Simulation summary

SrPbSn2O6 in P4/mmm by DFT (PBE) => mean atomic volume 14.3 Å3/atom